First-principles data

DFT (LDA) gives Pca2₁ HfO₂ with 3.12% Ce on the cation sites (fully relaxed Hf₃₁CeO₆₄ supercell, one special quasi-random structure) a mean static permittivity (at fixed strain) of 21.7, a static permittivity along the long axis a (at fixed strain) of 19.5, a static permittivity along b (at fixed strain) of 24.0 and a static permittivity along the polar axis c (at fixed strain) of 21.7.